C16H10HgN4O2 (P-1, triclinic) was studied in HSE06+D3(BJ) (remark: doubtful: the cell isn't fully relaxed), where its E_form equals -0.06 eV per atom.

μ-Ta7Ni6 was studied in PET-OMat-S (machine-learned potential), where its minimum optical phonon frequency ω_min at the Γ point (imaginary modes negative) equals 69.33 1/cm.

BeAg2GeS4 (I-42m, tetragonal) (keeping the BeAg2SnS4 lattice) was studied in PET-MAD-S 1.6 (machine-learned potential), where its stiffness matrix element C44 equals 30.32 GPa, its polycrystalline Poisson's ratio ν (Hill average) equals 0.279, its longitudinal wave velocity of the polycrystalline aggregate equals 4.490 km s⁻¹, its isotropic aggregate VS equals 2.486 km s⁻¹ and its elastic-constant Debye temperature TD equals 298.1 K.

HfCoGe (Pnma) (+2.4% biaxial strain in the (001) plane, other dimensions held) was studied in PBEsol (remark: doubtful: the average over energy may be far from the value at the Fermi level itself, and can even change the other way), where its density of states N(E) averaged over approximately EF ± 0.4 eV equals 0.714 states/eV per atom.